DFT results

1. Si3P4 (I-42m), carriers: electrons: PBEsol, with HSE06's band energies μn from full matrix elements, maximum over axes 400 cm² V⁻¹ s⁻¹, in-plane (basal) mobility of electrons in a uniaxial crystal 150 cm² V⁻¹ s⁻¹, electron mobility along the c axis of a tetragonal, trigonal or hexagonal crystal 400 cm² V⁻¹ s⁻¹, μ(m*_DOS/m0)^(3/2) for electrons 250 cm² V⁻¹ s⁻¹, electron momentum relaxation time 80 fs, magnitude of the Seebeck coefficient at an electron concentration of 10¹⁸ cm⁻³ in that model 430 μV K⁻¹
2. Cd3(BO3)2 (Pnnm), carriers: electrons: PBEsol, with HSE06's band energies μn from full matrix elements, maximum over axes 80 cm² V⁻¹ s⁻¹, μ(m*_DOS/m0)^(3/2) for electrons 18 cm² V⁻¹ s⁻¹, electron momentum relaxation time 17 fs, magnitude of the Seebeck coefficient at an electron concentration of 10¹⁸ cm⁻³ in that model 330 μV K⁻¹, electron density-of-states effective mass (HSE06) 0.39 mₑ